Calculated properties

NaCl-type hafnium monoxide; LDA; calculated band gap 0.0 eV
PbSi2CGe2 (space group No. 44); PBE; density of states N(E) averaged over approximately EF ± 0.2 eV 0.378 states/eV per atom
Ti2GaAl (space group No. 47); PBE; density of states N(E) averaged over approximately EF ± 0.2 eV 0.838 states/eV per atom; arithmetic mean of the Voigt and Reuss shear moduli 70.07 GPa; Young's modulus (Voigt–Reuss–Hill average) 175.3 GPa
Sr2InVS6 (space group Pmm2), at 8 GPa; PBEsol; longest V–neighbour distance in the first coordination sphere 2.322 Å; dilatation ΔV/V -12.52 %